Simulation summary

With r²SCAN+D3(BJ), we obtain for Sn substituting for Ga (site 3 of 7) in InGa7Te3Se5 in P3m1 (1 in 21) (remark: doubtful) a total magnetic moment per cell of 0.308 μB and a maximum site-projected spin moment of 0.055 μB.

Calculations on the La<sub>6</sub>C<sub>2</sub>N (010) surface in C2/m, monoclinic (slab thickness = 5.5 Å) with MVS yield a work function φ of 2.6 eV.

With PET-OMat-S (machine-learned potential), we obtain for the Ir<sub>2</sub>Nb<sub>2</sub>Mg (100) surface in P4/mbm, tetragonal (slab thickness = 15.3 Å) a specific surface energy of 2.3 J m⁻².

With RS-DDH, we obtain for Bi<sub>2</sub>Ca<sub>2</sub>RbCs in P4mm, tetragonal a computed widest DOS gap near the Fermi level E<sub>F</sub> of 1.789 eV and a computed electronic gap between occupied and empty levels of 1.789 eV.

Calculations on a slab model of the (0001) surface of NiBa<sub>2</sub>F<sub>6</sub> (around 9 Å in thickness, indices relative to the ordered structure's axes, outermost Ba exchanged for Pb) with GGA-PBEsol yield a VBM depth below vacuum of 5.4 eV.

Calculations on In2GeSTe2 in I4mm with r²SCAN yield a ΔH<sub>f</sub> of -0.3 eV atom⁻¹.

Calculations on a neutral vacant Pt site in PtY<sub>4</sub>Se<sub>2</sub>S in P2/m, monoclinic (32-atom cell, μ<sub>i</sub> = μ<sub>i</sub>(pure element)) with LDA (remark: doubtful: it includes the strain energy of another functional's geometry) yield a formation enthalpy of 2.7 eV.

Calculations on a Bi-on-Se substitution in a sheet of Ga<sub>2</sub>SeS (site fraction 1/8) with r²SCAN+D4 (remark: doubtful) yield a VBM depth below vacuum of 5.8 eV.

With r²SCAN, we obtain for Ir<sub>7</sub>Nb<sub>5</sub> in Pmm2, orthorhombic a cell parameter a of 2.825 Å, a lattice constant b of 13.70 Å and a c of 4.828 Å.

Calculations on a Ni-on-Zn substitution in kesterite-type CZTS (site fraction 1/4) with MACE-MPA-0 (machine-learned potential) yield a substitution energy E<sub>sub</sub> of 1.1 eV.

Calculations on As substituting for S in NaBaAgSnS4 in I-4 (6.25% As) with DD-RSH-CAM (remark: doubtful) yield a computed widest DOS gap near the Fermi level E<sub>F</sub> of 1.536 eV.

Calculations on Zn substituting for Al (site 1 of 4) in Ga4Al4N7As in Cm (1 in 8) with r²SCAN yield a cell parameter a of 22.14 Å, a lattice constant b of 3.187 Å, a c of 5.707 Å, an average nearest-neighbor distance at the 4-coordinate dopant site of 2.020 Å and a relative variation of the volume per atom of 0.210 %.